Computed values

TASK gives PoSbBr [P3m1] a hole effective mass (harmonic mean over directions) of 0.259 m_e. PBEsol gives Ta2SnO6 [C2/m] a hole effective mass (harmonic mean over directions) of 1.709 m_e, a G_Hill of 46.44 GPa, a Hill-averaged Young's modulus of 120.3 GPa, a Voigt-Reuss-Hill Poisson ratio ν_VRH of 0.295 and a polycrystalline longitudinal elastic wave velocity v_l of 4.647 km/s. HSE06 gives a 2D sheet of V2MnBr6 [C2/m] (2 layers thick) (remark: not the ground state; doubtful) a hole effective mass (harmonic mean over directions) of 8.433 m_e. PBEsol predicts that Ga5AlP2As4 [Cm] has a hole effective mass (harmonic mean over directions) of 0.154 m_e. r2SCAN+SOC gives Mg2TaN3 [C2/c] a hole effective mass (harmonic mean over directions) of 0.623 m_e. r2SCAN+rVV10 predicts that Ag2AlBO4 [I-4] (remark: doubtful) has a hole effective mass (harmonic mean over directions) of 3.346 m_e. r²SCAN gives FrRbCu2Te2 [Cm] (remark: doubtful) a hole effective mass (harmonic mean over directions) of 0.453 m_e. HSE06 predicts that CaAlGeO4F [C2/c] has a hole effective mass (harmonic mean over directions) of 2.390 m_e, a G_Hill of 67.83 GPa, a Hill-averaged Young's modulus of 171.5 GPa, a Voigt-Reuss-Hill Poisson ratio ν_VRH of 0.264, a polycrystalline longitudinal elastic wave velocity v_l of 7.248 km/s and an isotropic aggregate V_S of 4.103 km/s.